Computed values

With PBE, we obtain for C15 NbCo₂ (+3% (001) biaxial strain, out-of-plane dimension fixed) a mean NN distance of 2.541 Å, a shortest Nb nearest-neighbour distance of 2.801 Å and a longest Nb–neighbour distance in the first coordination sphere of 2.968 Å.